Calculated properties

LDA run on polar orthorhombic (Pca2_1) HfO2, La on 6.25% of cation sites, Y on 6.25% of cation sites, compensating O vacancies on 3.12% of O sites, stress-free, one Hf28La2Y2O62 SQS, homogeneous ferroelectric reversal along the tetragonal-mediated path (remark: not checked against measurements; includes an atom's hop to another site; the tetragonal structure is distorted) finished: energy barrier for polarization reversal = 16.9 meV per formula unit, energy of the switched state referenced to the as-built state, dopants staying on the same sites = -0.6 meV per formula unit, P_s = ΔP/2 along the c axis = 38.0 μC/cm2
harmonic transition-state theory on optB88-vdW//rev-vdW-DF2 run on reaction Rh(CH2CHCH2)3* + O* → Rh(CH2CHCH2)2* + CH2CHCH2O* on Rh(111) precovered with 5.7 CO per nm², lateral cell area: 1.57 nm² (remark: the same calculation in rev-vdW-DF2 missed its lab check on clean surfaces' barriers; the barrier may be too low, as DFT didn't follow the whole path; DFT didn't follow the whole path) finished: lg(k_f/s⁻¹) at 200 °C, site-normalised, unit coverages = -2.5, lg(k_f/s⁻¹) at 300 °C, site-normalised, unit coverages = 0.3, lg(k_f/s⁻¹) at 400 °C, site-normalised, unit coverages = 2.2, log10 of the reverse rate constant in s⁻¹ at 300 °C, per site at unit coverages = -11.8
ωB97X-D3(BJ) run on gaseous SiFBr3, name: tribromofluorosilane finished: silicon–fluorine distance = 1.583 Å, distance from central Si to ligand Br = 2.175 Å, angle Br-Si-Br = 111 °, Br–Si–F angle = 108 °
scalar-relativistic r²SCAN run on free pair of neutral germanium and barium atoms, lowest-lying state found, unrestricted orbitals finished: net number of unpaired spins at a separation of 0.8 Å = 0.00, net number of unpaired spins at a separation of 0.9 Å = 0.00, net number of unpaired spins at a separation of 1 Å = 0.00, net number of unpaired spins at a separation of 1.1 Å = 0.00, net number of unpaired spins at a separation of 1.2 Å = 0.00, net number of unpaired spins at a separation of 1.3 Å = 0.00
r²SCAN+rVV10 run on H-terminated Si(001)-(2×1), reaction SiH3CH3(g) + H* → SiH2CH3* + H2(g) (exchange with a surface group; the two bonds swap partners) at a surface Ge atom next to Ge, lateral cell size 2.36 nm² finished: ZPE correction to the activation energy relative to the adsorbed state = -0.04 eV, zero-point energy of the transition state relative to that of the isolated reactants = -0.01 eV, ΔZPE of adsorption prior to reaction = 0.03 eV, ΔE_ZPE of reaction, separated products minus separated reactants = -0.11 eV
r²SCAN with semicore states run on amorphous mixed oxide of indium, gallium and zinc in the atomic proportions 1:1:4, O atom (bonded to 3 In and 1 Zn at 2.01 to 2.21 Å), pristine, quenched model 4 (remark: such values missed their lab check; a learned potential made the glass) finished: C_Q (e²qQ/h) of ¹⁷O = 1.66 MHz
RPBE run on substitutional Si on Al sites at the NiAl(110)/O-terminated α-quartz SiO2(0001) coincidence interface, one solute per 1.74 nm² of interface, lattice-matched at 15:8 surface cells with a 30° twist, mismatch strain of 2.9% and 0.8% taken up by SiO2 (remark: the same calculation in r2SCAN missed its lab check; an idealized interface, with no sites tried inside the SiO2; the partner has distorted; the conductor would break within itself first; the fracture surfaces are metastable; the bare oxygen-rich face may have a lower form) finished: Rice-Wang change in work of separation per solute atom, solute on the NiAl fracture surface (negative if embrittling) = 0.01 eV
ωB97M-V//PBE0-D3(BJ) run on gas-phase reaction AlH(N(CH3)2)2 → AlH(N(CH3)2)(CH3N) + CH3 (remark: not checked against measurements) finished: reaction enthalpy at 298 K = 360.9 kJ/mol
rev-vdW-DF2 run on overlayer of CHC on Al-terminated RuAl(100), lateral cell area: 1.07 nm² finished: work function of the adsorbate-covered surface at 0.9 per nm² = 3.63 eV, adsorbate Bader charge, averaged over the adlayer, at 0.9 adsorbates/nm² = -2.07 e, work function of the adsorbate-covered surface at 1.9 per nm² = 3.84 eV, adsorbate Bader charge, averaged over the adlayer, at 1.9 adsorbates/nm² = -2.08 e, work function of the adsorbate-covered surface at 3.7 per nm² = 4.00 eV, adsorbate Bader charge, averaged over the adlayer, at 3.7 adsorbates/nm² = -1.96 e
PBE0-D3(BJ)//ωB97X-D3(BJ) run on gas-phase dissociative electron attachment e⁻ + Si(O)MeF → SiOF⁻ + CH3 (remark: not checked against measurements) finished: thermochemical threshold at 0 K = 0.88 eV
HSE06 on r²SCAN geometries run on InGaZnO4 (R3m) with Sn on 25% of the In sites (3.1×10²¹ cm⁻³), crystal with Ga and Zn in separate layers, periodic array of neutral dopants, at the undoped r2SCAN lattice, no spin-orbit coupling (remark: this method missed its lab check) finished: computed bandgap shift upon doping, measured between the host-like band edges = -0.549 eV
PBEsol ΔSCF on r²SCAN+rVV10 geometries run on clean Ir(111) surface, surface Ir atom (bonded to 9 Ir, and to Mo of the adsorbate; 0.1 Å above the adsorbate-free surface's top heavy atom) beside the adsorbed product of the step MoO2Cl2 → MoO2Cl* + Cl*, adsorbed at a surface density of 0.98 × 10¹⁴ per cm² (remark: its lab check passed, but had no case like this; the product may have lower forms) finished: Ir 4f7/2 core-level binding energy relative to E_F (calibrated against one experimental peak) = 60.58 eV, XPS chemical shift of Ir 4f7/2 from the substrate component = -0.23 eV